## [CrCl2(OH)(H2O)3] dissolved in water, octahedral, S = 3/2
B3LYP-D4/C-PCM with 12 explicit outer waters results
average chromium–chlorine bond length: 2.391 Å
mean bond length ⟨Cr–OH⟩: 1.908 Å
average Cr–OH₂ bond length: 2.048 Å
n_HB donated to outer-shell waters: 7
number of H-bonds accepted by the solute from the outer waters: 6